[rev-vdW-DF2//r2SCAN+rVV10] amorphous HfO2 with 6.7 OH per nm² after the reaction O-H* + CoCp2 → O-Co(C5H5)* + CpH, reaction Co(C5H5)* + H2 → CoH(C5H5)* + H* (with that H on an atom that held the fragment), 1.19 nm² cell (remark: not checked against measurements; one patch of a glass that a learned potential made; the precursor's own reaction is doubtful; the reference surface relaxed to a lower form): activation energy Ea referenced to the adsorbed state = 0.71 eV, transition-state energy relative to the separated reactants = 0.64 eV, adsorbed-product state energy with respect to the isolated reactants (with annealing of the surface) = 0.29 eV
[r2SCAN+rVV10] bare (100) face of TiN, reaction Co(CO)3(NO) → Co(CO)3* + NO*, 1.16 nm² cell (remark: this method missed its lab check on barriers; its electronic state is in doubt; the adsorbed molecule has a nearly broken bond; the saddle may be that of another motion): activation energy Ea referenced to the adsorbed state = 1.34 eV